Simulation summary

formula, symmetry, method, result
La₂IrSn₈, P4/mmm, r²SCAN, average Bader charge of La 1.35 e; average Bader charge of Ir -1.24 e; average Bader charge of Sn -0.18 e
MnCo₂ZnN, P4/mmm, r²SCAN, average Bader charge of Mn 0.86 e; average Bader charge of Co 0.32 e; average Bader charge of Zn -0.03 e; average Bader charge of N -1.47 e
Ca₂Pd₂ZnAl, Ibam, r²SCAN, average Bader charge of Ca 1.36 e; average Bader charge of Pd -2.13 e; average Bader charge of Zn 0.05 e; average Bader charge of Al 1.49 e
Ag7Au5, Pmm2, r²SCAN, average Bader charge of Ag 0.13 e; average Bader charge of Au -0.18 e
Ba2GaBi5, I4mm, r²SCAN+rVV10, average Bader charge of Ba 1.26 e; average Bader charge of Ga -0.13 e; average Bader charge of Bi -0.48 e
Nb₃WIr₄, Pmmm, r²SCAN, average Bader charge of Nb 1.29 e; average Bader charge of W 0.70 e; average Bader charge of Ir -1.15 e
La₂Y₅, C2/c, r²SCAN, average Bader charge of La -0.04 e; average Bader charge of Y 0.02 e
Cs₂CeCu₂Se₄, C2/m, r²SCAN+rVV10, average Bader charge of Cs 0.77 e; average Bader charge of Ce 1.81 e; average Bader charge of Cu 0.38 e; average Bader charge of Se -1.03 e
La₅PdAu₂, Pbam, r²SCAN, average Bader charge of La 1.11 e; average Bader charge of Pd -1.73 e; average Bader charge of Au -1.90 e
Y₃In₄, Immm, r²SCAN, average Bader charge of Y 1.39 e; average Bader charge of In -1.04 e
Nb₂CoAs, P2₁/m, r²SCAN, average Bader charge of Nb 1.09 e; average Bader charge of Co -0.94 e; average Bader charge of As -1.25 e
Sc₂Zr₂BiSb, I4mm, r²SCAN, average Bader charge of Sc 1.40 e; average Bader charge of Zr 0.50 e; average Bader charge of Bi -1.85 e; average Bader charge of Sb -1.96 e
NbNi₆Al, P6̄m2, r²SCAN, average Bader charge of Nb 1.25 e; average Bader charge of Ni -0.55 e; average Bader charge of Al 2.03 e
ordered AgI₀.₅Cl₀.₅, I4̄2d, r²SCAN+rVV10, average Bader charge of Ag 0.46 e; average Bader charge of I -0.33 e; average Bader charge of Cl -0.59 e
LaPtGa2Ge, I4mm, r²SCAN, average Bader charge of La 1.56 e; average Bader charge of Pt -1.49 e; average Bader charge of Ga 0.28 e; average Bader charge of Ge -0.62 e
C₁₀H₆Br₂, Pnma, r²SCAN+rVV10, average Bader charge of C -0.03 e; average Bader charge of H 0.07 e; average Bader charge of Br -0.07 e